[GGA-PBEsol] CsRb3Cd4O2S4 in P1: hole effective mass (harmonic mean over directions) = 0.743 m_0
[HSE06] Mg2MnGa3 in R-3m: electronic density of states near the Fermi level (within about 0.4 eV) = 0.269 states/eV per atom, maximum atom-resolved spin moment = 3.708 μ_B
[LAK] cubic perovskite SrNbO3 in Pm-3m, at 15 GPa: calculated energy gap = 0.0 eV
[r²SCAN] Eu2ZnH6 in P-3m1: magnetic moment = 1.6 μ_B/atom
[PBEsol+DMFT] Zn2Ni12CuAg in Cmmm, biaxially strained by -2.25% in the (001) plane: maximum PM-phase persistent d-shell moment = 0.260 μ_B, largest instantaneous d-electron local moment = 1.016 μ_B, effective mass enhancement = 2.076
[r²SCAN] NbCu2CoAl2 in Pmma, -1% [010] uniaxial strain: V/N = 13 Å3/atom
[GGA-PBEsol] CoAg in R-3m, biaxially strained by -0.8% in the (0001) plane: calculated energy gap = 0.0 eV
[HSE06] KTaN2 in Fd-3m: ΔEf = -0.9 eV per atom
[r²SCAN] B2GaAl2N5 in I-4m2: calculated energy gap = 3.6 eV
[LDA] PbBi2S4 in R-3m: calculated energy gap = 0.7 eV
[LDA] Hf2CN in P4/mmm: electronic density of states near the Fermi level (within about 0.4 eV) = 0.211 states/eV per atom
[revTPSS] MgCd3Hf4N8 in C2: hole effective mass (harmonic mean over directions) = 1.445 m_0
[HSE06] TiSn3S7Se in R3m, +2% [0001] uniaxial strain (remark: doubtful: the k-points may have missed a band edge, or a crossing of bands): calculated energy gap = 1.3 eV
[LDA] Sc2N3 in P-3m1, at the lattice parameters of U2N3: lowest zone-center optical phonon frequency (negative if imaginary) = -183.9 cm^-1
[GGA-PBEsol] Cs2PbF2I4 in I4/mmm (remark: doubtful: the gap is so narrow that the bands may be inverted): hole effective mass (harmonic mean over directions) = 0.724 m_0
[TM] Pd3In7 in Im-3m, -1.2% [001] uniaxial strain (remark: doubtful): electronic density of states near the Fermi level (within about 0.4 eV) = 0.291 states/eV per atom
[DD-PBE0] SrPbCl6 in R-3: calculated minimum vertical band gap = 3.797 eV
[r2SCAN+D3(BJ)] In3GaS4 in Cm: hole effective mass (harmonic mean over directions) = 0.364 m_0
[HSE06] LaYO3 in Imma: calculated energy gap = 5.3 eV
[rev-vdW-DF2] Ca2PbI6 in P-31m: Voigt–Reuss–Hill shear modulus = 7.26 GPa, Young's modulus E in the Hill approximation = 18.49 GPa, stiffness matrix element C11 = 29.78 GPa, stiffness matrix element C12 = 8.54 GPa, stiffness matrix element C13 = 7.75 GPa
[HSE06] Sc3Al in Pm-3m: electronic density of states near the Fermi level (within about 0.4 eV) = 0.959 states/eV per atom
[WC] YCuO3 in R-3c: ΔEf = -2.0 eV per atom
[GGA-PBEsol] SnPb4S3Se2 in I4/mmm: lowest zone-center optical phonon frequency (negative if imaginary) = -78.17 cm^-1
[SevenNet-0 (machine-learned potential)] Ag2MnGaSe4 in Aem2: V/N = 26 Å3/atom